Simulation summary

Ti3Nb4Mo2Se (space group #63) was studied in DFT-r2SCAN, where its atomic volume equals 16.9 A^3/atom. KCdCl3 (space group Pnma) was studied in an optimally tuned hybrid with spin-orbit coupling, where its theoretical energy gap equals 7.12 eV. Within r2SCAN+rVV10, NaB3O5 (space group #4) is found to have a formation enthalpy of -2.50 eV atom⁻¹. In experiments on Na2B6O10 (phase not stated), the formation enthalpy is -4580.6 kJ/mol, or -2.6375 eV/atom. AgFeO3 (space group #221) was studied in DFT-r2SCAN, where its atomic volume equals 10.4 A^3/atom. Within r2SCAN+U, MgCr2O4 (space group #10) is found to have a ρ_calc of 4.50 g/cc and a formation energy ΔE_cp relative to the most competing phases of 125 meV/atom. Experiment gives MgCr2O4 (spinel, Fd-3m) a density of 4.43 g/cm³ (calculated X-ray density). Os2TiGe (space group #225) was studied in DFT-r2SCAN, where its shear modulus equals 133 GPa and its Young's modulus of elasticity equals 344 GPa. Lu3Zn2Ga3WO14 (space group #150) was studied in DFT-r2SCAN, where its formation enthalpy equals -2.50 eV atom⁻¹. Cs2Zn3Se4 (space group #72) was studied in DFT-r2SCAN, where its formation enthalpy equals -1.11 eV atom⁻¹. NaCuRu2O6 (space group #12) was studied in r2SCAN+rVV10, where its magnetic moment equals 0.00 μB/atom. Sr3NiH2O3 (space group #123) (u: 12.0, double counting: following, kelvin: 600) was studied in PBEsol+DMFT at 600 K with U = 12 eV, where its magnetic-ion share of the DMFT DOS at the gap edge where that share is smaller (0 if gapless or if a wide band sets the gap) equals 0.0 %. Fe4F13 (space group P-4m2) was studied in r2SCAN+U, where its atomic volume equals 16.4 A^3/atom. CeV2Si2N (space group #123) was studied in DFT-PBE, where its B_0 equals 164 GPa. AgAuF4 (space group I4/mcm) was studied in an optimally tuned hybrid (PBE-based, with a spin-orbit correction), where its theoretical difference between the minimum direct gap and the fundamental gap with the optimally tuned hybrid functional equals 0.00 eV. Within PBEsol+DMFT at 600 K, 2H-BaMnO3 (space group #194) (double counting: following, kelvin: 600) is found to have a magnetic-ion share of the DMFT DOS at the gap edge where that share is smaller (0 if gapless or if a wide band sets the gap) of 65 %. PbCr2O4 (space group P2/c) was studied in r2SCAN+U, where its theoretical energy gap equals 1.76 eV. Within r2SCAN+rVV10, K2GdAlSe4 (space group #121) is found to have a maximum local magnetic moment of 6.99 μB, a saturation magnetisation μ_0M_s of 0.37 T and an energy gain of the FM state over the most stable alternative spin configuration of 0.0 meV per magnetic atom.